Q: What does r2SCAN on r2SCAN+rVV10 geometries give for Zn-substituted γ-InSe (R3m, 6.25% Zn on the In site, 1.1×10²¹ cm⁻³) (bulk layered crystal, periodic array of neutral dopants, site beside 3 Se and 1 In (in its layer's lower half, along z), at the undoped r2SCAN+rVV10 lattice, site symmetry 3m, no spin-orbit coupling) (remark: not checked against measurements; another form is close in energy, and other methods may prefer it)?
A: The Fermi level below the valence band edge is 0.350 eV and the Fermi level below the conduction band edge is 1.077 eV.

Q: What does TASK on r2SCAN geometries give for AlAs (F-43m) with Be on 6.25% of the Al sites (1.4×10²¹ cm⁻³) (periodic array of neutral dopants, at the undoped r2SCAN lattice, no spin-orbit coupling) (remark: not checked against measurements)?
A: The Fermi level below the valence band edge is 0.226 eV and the Fermi level below the conduction band edge is 2.652 eV.

Q: What does HSE06 on r2SCAN geometries give for C-doped GaAlAs2 (P-4m2, 1.4×10²¹ cm⁻³, 6.25% of As sites substituted) (ordered alloy, periodic array of neutral dopants, at the undoped r2SCAN lattice, no spin-orbit coupling) (remark: not checked against measurements)?
A: The Fermi level below the valence band edge (undoped host with as many holes in rigid bands) is 0.292 eV and the density of states at the Fermi level (undoped host with as many holes in rigid bands) is 7.4e+21 per eV per cm³.

Q: What does LAK on r2SCAN+rVV10 geometries give for 2H-stacked WSe2 (P63/mmc) in which phosphorus substitutes for 2.08% of the selenium atoms (impurity density 6.7×10²⁰ cm⁻³) (bulk layered crystal, periodic array of neutral dopants, at the undoped r2SCAN+rVV10 lattice, no spin-orbit coupling) (remark: not checked against measurements; the sampled k-points may miss some valleys)?
A: The Fermi level below the valence band edge (undoped host with as many holes in jellium) is 0.302 eV.